First-principles data

Formula, Symmetry, System, Theory, Magnetization M [μB/atom]
tetragonal FeCo2Ni (1 0 0), "I-4m2, No. 119", 7.0 Å thick, WC, 1.73